Calculated properties

TiNiCu2 (space group I4/mmm, No. 139), (1 1 2) facet, non-spin-polarized | r2SCAN meta-GGA | work function: 4.74 eV